First-principles data

compound, system, method, remark, Al 2p3/2 CLS relative to the substrate component [eV]
clean a-Al2O3 slab, "surface Al atom (bonded to 4 O, and to Cl of the adsorbate; 1.0 Å below the adsorbate-free surface's top heavy atom) beside reacted SiCl4 (split into Cl2Si (on O) and 2 × Cl (on Al)), coverage 0.90 per nm²", PBEsol ΔSCF on r2SCAN+rVV10 geometries, "its lab check passed, but had no case like this; one small patch, and a learned potential made the glass; other products may be lower", 0.70